formula; space group; system; functional; remark; result
rhombohedral InGaZnO4 (R3m) with H substituting for 2.78% of the O (1.4×10²¹ dopants per cm³); -; crystal with Ga and Zn in separate layers, periodic array of neutral dopants, site beside 1 Ga and 3 Zn, at the undoped r2SCAN lattice, site symmetry m, no spin-orbit coupling; TASK on r2SCAN geometries; not checked against measurements; height of the Fermi level above the conduction band bottom in the undoped crystal with the same free-electron density and a uniform neutralising background 1.262 eV
dissociative electron capture by gaseous SeOF4 to give SeOF3⁻ and atomic fluorine; -; -; B2GP-PLYP-D3(BJ)//ωB97X-D3(BJ); not checked against measurements; thermochemical threshold Eth(0 K) -2.18 eV
H2O* → OH* + H* on Mo(110); -; -; rev-vdW-DF2; -; "O-H bond length in the transition state (breaking bond) 1.19 Å; ν_imag of the transition state (magnitude, slab frozen) 1144 1/cm; transition-state net Bader charge of the adsorbate -0.37 e; ZPE(TS) − ZPE(reactant state) -0.18 eV"
amorphous HfO2 surface bearing 6.7 OH groups per nm²; -; "reaction O-H* + HfCp2Me2 → O-Hf(C5H5)2Me* + CH4 (HfCp2Me2 = bis(cyclopentadienyl)dimethylhafnium) at a full inhibitor layer of aniline (bound by aniline + OH* → C6H6N* + H2O; 4.2 per nm²), less one molecule per cell,, 1.19 nm² periodic slab model"; optB88-vdW//r2SCAN+rVV10; "not checked against measurements; one patch of a glass that a learned potential made"; "ETS relative to the separated reactants 0.99 eV; energy barrier with respect to the adsorbed state 1.95 eV; increase in TS energy caused by the inhibitor, relative to the uninhibited surface, each at its best site 1.45 eV"
amorphous InGaZnO_x (In/Ga/Zn molar ratio 1/3/6); -; "O atom (of a hydroxyl; neighbours Ga at 1.89 Å (which has 4 O), Zn at 2.00 Å (4 O); H at 0.969 Å; 0.97 Å from the defect) at interstitial H (charge +1; as a hydroxyl; nearest metals Ga at 2.4 Å, Zn at 2.4 Å, Ga at 2.6 Å, In at 2.9 Å and Ga at 3.1 Å)"; LAK with a full core hole on r2SCAN geometries; "such values missed their lab check; a learned potential made the glass"; "O K-edge NEXAFS onset shift referenced to the same atom without the defect 2.13 eV; ΔE_centroid (O K-edge XAS, relative to the same atom without the defect) 0.88 eV"
monoclinic (P21/c) Hf0.5Zr0.5O2 with La on 12.5% of the cation sites and compensating vacancies on 3.12% of the O sites; -; clamped to the polar phase's (111) plane at +2% biaxial strain, in its own lowest orientation, one quasi-random Hf14Zr14La4O62 cell; DFT-PBEsol; not checked against measurements; "εr^S (static, mean) 21.9; static permittivity normal to the film at fixed strain, with its long axis at about 55° to the film's normal, its twofold axis at about 55° to the film's normal and the normal within its obtuse angle 22.0; ε∞ (mean) 5.17; smallest principal value of εr^S (static) 19.3; intermediate principal static dielectric constant at constant strain 22.4; largest principal static relative permittivity ε^S 24.1"
hydroxylated (001) surface of anatase TiO2, bearing 4.7 terminal OH groups per square nanometre; -; reaction OH* + aniline → NHPh* + H2O (surface group's replacement), 1.28 nm² simulation cell; r2SCAN+rVV10; not checked against measurements; "binding energy before reaction (negative if bound) -1.07 eV; E(separated products) − E(separated reactants) 0.42 eV; reaction energy to the adsorbed product state, referenced to the separated reactants, before desorption -0.04 eV; desorption energy of the gaseous product 0.46 eV"
splitting of Si(OSiH3)3–CH3 (a cluster mimicking low-k organosilica) at the Si–C bond by HF under aqueous conditions; -; explicit solvation by 3 extra waters, 1 molar etchant, direct channel, not via an adduct; LC-ωPBE-D3(BJ)/SMD//B3LYP-D4; this method missed its lab check; "Gibbs energy of activation at 25 °C taken as the largest increase from the reactants or any preceding minimum 178.4 kJ mol⁻¹; log10 of the Eyring rate constant per bond (s⁻¹) at 25 °C and 1 M etchant -18.5"
reaction SiH3N(CH3)2* → SiH2N(CH3)2* + H* on Ni-terminated δ-Ni2Si(100) (axes b < a < c) precovered with 1.3 iPr-amd per nm²; -; 1.57 nm² cell, iPr-amd: N,N'-diisopropylacetamidinate; harmonic transition-state theory on rev-vdW-DF2; "this method missed its lab check on clean surfaces' barriers; the layer rearranges into a higher form than its reference, and a lower one may exist; may be too fast, as any rise to the separated fragments isn't counted"; log₁₀ of the reaction probability per gas-surface collision at 300 °C, without blocking by the layer 0.0
zinc-blende GaP; F-43m; Sb on P's site, neutral, 1e20 defects/cm³; HSE06 (partly with r2SCAN force constants) + T-matrix and Boltzmann transport; the same calculation in r2SCAN missed its lab check; "phonon thermal conductivity at 300 K with mean free paths limited to 20 nm by boundary scattering 6.78 W/(m·K); phonon thermal conductivity at 300 K with mean free paths limited to 100 nm by boundary scattering 14.5 W/(m·K); phonon thermal conductivity at 300 K with mean free paths limited to 1000 nm by boundary scattering 26.6 W/(m·K)"
fluorinated alpha-Al2O3(0001), 15.3 F/nm²; -; "ligand transfer F* + AlCl(CH3)2 → Cl* + AlF(CH3)2, which hands Cl to a top Al atom (originally bonded to 3 O and 3 F; already with 1 Cl in place of as many F), in-plane supercell area: 1.37 nm2"; r2SCAN+rVV10; not checked against measurements; "initial-state adsorption energy E_ads (negative values indicate binding) -0.41 eV; net reaction energy including product desorption, relative to the separated reactants, for the lowest-energy surface form found 1.12 eV"
reaction Ru(Cp)* → Ru* + (Cp)* on Ru(10-11); -; -; harmonic transition-state theory on r2SCAN+rVV10//rev-vdW-DF2; "the same calculation in rev-vdW-DF2 missed its lab check on barriers; the saddle has no imaginary mode on a rigid slab; the barrier may be too low, as DFT didn't follow the whole path; DFT didn't follow the whole path"; "decadic logarithm of the forward rate coefficient in s⁻¹ at 200 °C 4.7; decadic logarithm of the forward rate coefficient in s⁻¹ at 300 °C 5.9; decadic logarithm of the forward rate coefficient in s⁻¹ at 400 °C 6.8; log10 of the reverse rate constant in s⁻¹ at 300 °C, per site at unit coverages 4.1"
HCO/C49-TiSi2(021) (Si-terminated, a < c < b); -; -; r2SCAN+rVV10//rev-vdW-DF2; the same calculation in rev-vdW-DF2 missed its lab check; formation energy taking CH4(g), H2O(g) and H2(g) as reference states 1.45 eV
adsorbate-free Ir (111) facet; -; "F atom (bonded to Mo; F-Mo 1.84 Å; one of 2 alike) of intact adsorbed MoF6, adsorbed at a surface density of 0.98 × 10¹⁴ per cm²"; r2SCAN+rVV10; partly dissociated, with a bond stretched by over 18%; height along the surface normal, measured from the adsorbate-free slab's topmost heavy atom 3.0 Å
isolated neutral H–Pb atom pair; -; lowest-lying state found, unrestricted orbitals; scalar-relativistic r2SCAN; -; "net unpaired electron count at an internuclear distance of 0.7 Å 3; net unpaired electron count at an internuclear distance of 0.8 Å 3; net unpaired electron count at an internuclear distance of 0.9 Å 1; net unpaired electron count at an internuclear distance of 1 Å 1; net unpaired electron count at an internuclear distance of 1.1 Å 1; net unpaired electron count at an internuclear distance of 1.2 Å 1"
hydroxylated (101) surface of α-cristobalite SiO2 with 4.9 single silanol groups nm⁻²; -; etch step (*O)3SiF + FNO(g) → (*O)2SiF2 + *ONO (FNO breaking the Si-O back bond), in-plane supercell area: 1.63 nm2; ωB97M-V//r2SCAN+rVV10; not checked against measurements; "initial-state adsorption energy E_ads (negative values indicate binding) -0.46 eV; energy of the product relative to the separated reactants 0.26 eV"